zinc-blende GaAs (space group F-43m), As on Ga's site next to Si on Ga's site, charge +1, Cs symmetry, local vibrational mode: the highest of 3, mainly a stretch of As-Si | r²SCAN (remark: the cell may be too small) | harmonic wavenumber: 384 cm-1 | harmonic wavenumber (64-site cell, one k-point): 395 cm-1 | harmonic wavenumber (³⁰Si in place of ²⁸Si at the defect's Si): 373 cm-1
clean Ru(0001) surface, band of the skeletal bend at W bonded to five F and three Ru (mixed with the Ru-F stretch of F bonded to Ru and W; the higher in wavenumber of 2 such; one mode per cell) at the reacting site after the step WF6 → WF5* + F*, 1.0 nm² cell | GGA-PBEsol (remark: such values missed their lab check in r2SCAN+rVV10; the product may have lower forms) | harmonic wavenumber: 347 cm-1
surface-hydroxylated α-Al2O3(0001) with bridge-bonded OH at an areal density of 15.3 nm⁻², band of the O-H stretch of weakly hydrogen-bonded OH bonded to two Al (one mode per cell) at the reacting site after the step O-H* + SiPh(OMe)3 → O-SiPh(OMe)2* + MeOH, 1.4 nm² cell | r²SCAN+rVV10 (remark: such values missed their lab check in r2SCAN+rVV10; the product may have lower forms) | harmonic wavenumber: 3793 cm-1 | harmonic wavenumber with D in place of H: 2761 cm-1
(110) face of zinc-blende ZnS covered with one H2S per outermost zinc atom, with one in three molecules dissociated into SH and H, band of the torsion of SH bonded to Zn (mixed with the torsion of SH2 bonded to Zn; one mode per cell) at the reacting site before the step S-H* + MoO2Cl2 → S-MoO2Cl* + HCl, 1.2 nm² cell | GGA-PBEsol (remark: less sure, as it couples to atoms that were held) | harmonic wavenumber: 455 cm-1
β-Si3N4(0001) with 6.0 NH2 and 6.0 NH per nm², loss peak (mostly the scissor of NH2 bonded to Si) in the infrared difference spectrum (after less before, reacting groups only, field normal to the surface, 20 cm-1 line width) of the step N-H* + SiMe3Cl → N-SiMe3* + HCl, 1.5 nm² cell | r²SCAN+rVV10 (remark: such values missed their lab check in r2SCAN+rVV10; the product may have lower forms) | harmonic wavenumber: 1530 cm-1
HfZrO4 (space group Pc), La on Zr's site next to interstitial H, polar orthorhombic phase, Hf and Zr in alternate (001) planes, charge 0, C1 symmetry, local vibrational mode: the highest of 2, mainly a stretch of O-H | PBEsol at r²SCAN's lattice | harmonic wavenumber: 3361 cm-1
α-cristobalite SiO2(101) slab bearing 4.9 single silanols (≡Si-OH) per square nanometer of surface, band of the C-C stretch of CH2 bonded to C and Si (mixed with the C-C stretch of CH3 bonded to C; rock of CH3 bonded to C; one mode per cell) at the reacting site after the step O-H* + Si(nPr)Cl3 → O-Si(nPr)Cl2* + HCl, 1.6 nm² cell | rev-vdW-DF2 (remark: such values missed their lab check in r2SCAN+rVV10; the product may have lower forms) | harmonic wavenumber: 887 cm-1
clean monoclinic HfO2(-111) surface, band of the rock of CH3 bonded to Si (the highest in wavenumber of 3 such; 2 modes per cell) at the reacting site after the step SiMe2(NMe2)2 → SiMe2(NMe2)* + NMe2*, 1.3 nm² cell | GGA-PBEsol (remark: such values missed their lab check in r2SCAN+rVV10; the product may have lower forms) | harmonic wavenumber (intensity-weighted mean): 807 cm-1
bare Ta(110), band of the bend of CH bonded to two C and Ru (mixed with the C-C stretch of CH bonded to two C and Ru; the 3rd highest in wavenumber of 6 such; 2 modes per cell) at the reacting site after the step RuCp2 → Ru(C5H5)* + C5H5*, 1.2 nm² cell | GGA-PBEsol (remark: such values missed their lab check in r2SCAN+rVV10; the product may have lower forms) | harmonic wavenumber (intensity-weighted mean): 1032 cm-1
bixbyite indium oxide (space group Ia-3), germanium on the indium site adjacent to silicon on the indium site, charge +2, C1 symmetry, further mode above the host's phonon bands: the only one, largest on an O with 1 Ge, 3 In and 2 O as neighbours | r²SCAN | harmonic wavenumber: 656 cm-1
gallium nitride, sodium on the gallium site, charge -2, C3v symmetry, local vibrational mode: the 3rd highest of 7, mostly of atoms other than the defect's Na, 2-fold degenerate | r²SCAN (remark: may lie within the host's longitudinal optical band) | harmonic wavenumber: 766 cm-1
rhombohedral lanthanum aluminate, magnesium on the aluminum site adjacent to nitrogen on the oxygen site, charge +2, C1 symmetry, local vibrational mode: the highest of 2 found about its light atoms | HSE06 at r²SCAN's lattice (remark: its lab check passed, but had no case like this) | harmonic wavenumber: 962 cm-1
adsorbate-free hexagonal La2O3(0001), band of the antisymmetric C-H stretch of CH3 bonded to Si (the higher in wavenumber of 2 such; one mode per cell) at the reacting site after the step SiMe3(NMe2) → SiMe3* + NMe2*, 1.2 nm² cell | r²SCAN+rVV10 (remark: such values missed their lab check in r2SCAN+rVV10; the product may have lower forms) | harmonic wavenumber: 3123 cm-1 | anharmonic wavenumber (Morse estimate): 2999 cm-1 | harmonic wavenumber with D in place of H: 2306 cm-1
clean Co(0001) surface, band of the N-H stretch of NH bonded to C and two Co (one mode per cell) at the reacting site after the step aniline → NHPh* + H* (aniline dissociates at a bond to H), 0.8 nm² cell | rev-vdW-DF2 (remark: such values missed their lab check in r2SCAN+rVV10; the product may have lower forms) | harmonic wavenumber: 3269 cm-1
clean Al(111) surface, band of the rock of CH2 bonded to C and Ru (mixed with the rock of CH3 bonded to C; twist of CH2 bonded to C and Ru; the lower in wavenumber of 2 such; one mode per cell) at the reacting site after the step Ru(dmbd)(CO)3 → Ru(dmbd)(CO)2* + CO* (dmbd = 2,3-dimethylbutadiene), 1.1 nm² cell | rev-vdW-DF2 (remark: such values missed their lab check in r2SCAN+rVV10; the product may have lower forms) | harmonic wavenumber: 984 cm-1
bare Ir(111), band of the umbrella of CH3 bonded to C (2 modes per cell) at the reacting site after the step ZnEt2 → ZnEt* + Et*, 1.0 nm² cell | GGA-PBEsol (remark: such values missed their lab check in r2SCAN+rVV10; the product may have lower forms) | harmonic wavenumber (intensity-weighted mean): 1333 cm-1